## Li2PaCoH8 (P2/m)
DFT-r2SCAN results
absolute value of the nuclear quadrupole coupling constant of cobalt: 49.6 MHz
highest-frequency Co NQR line: 10.6 MHz

## Ra2LuRuO6 (Fm-3m)
DFT-r2SCAN results
absolute value of the nuclear quadrupole coupling constant of oxygen: 3.99 MHz
highest-frequency O NQR line: 1.20 MHz